Q: What does rev-vdW-DF2 give for the step in which adsorbed Al(C2H5)3 and adsorbed CuCl react to give adsorbed Al(C2H5)3Cl and adsorbed Cu on Al-terminated θ-CuAl2(001) (remark: further bonds break past the saddle)?
A: The Cu–Cl distance in the transition state, breaking bond is 3.48 Å, the length of the forming Al-Cl bond in the transition state is 3.98 Å, the ν‡ (magnitude of the imaginary frequency, fixed slab) is 25 cm⁻¹, the total net Bader charge of the adsorbed species in the TS geometry is -2.15 e and the ZPE difference between transition state and initial state is 0.02 eV.